formula, symmetry, case, theory, remark, magnetic moment [μB per atom], experiment
Mn8CoNi3Al4, P-43m, +1.6% uniaxial strain along [110], SOGGA, doubtful, 0.40, -
NiPtF6, "R-3, No. 148", -, vdW-DF-C09, -, 0.25, "saturation moment per atom 0.136 μB (LiSbF6 type, 4.2 K, magnetization vs 1/H)"
CrN, "I4/mmm, No. 139", uniaxial strain ε = -3% along [100], TASK, -, 0.00, -
ordered Hf0.5Ti0.5TaO4, "P2/m, No. 10", -, DFT (PBEsol), -, 0.11, -
Gd3Si7, "Cmmm, No. 65", -, HSEsol, -, 2.11, -
Fe3N2, "R-3c, No. 167", all spins aligned parallel, DFT-LDA, -, 0.14, -
CoPtNi, "P3m1, No. 156", +3% biaxial (11-20) strain at constant perpendicular cell length, r2SCAN meta-GGA, -, 0.99, -
Zr4HfCrN6, "C2/m, No. 12", -, HSE06 hybrid DFT, -, 0.15, -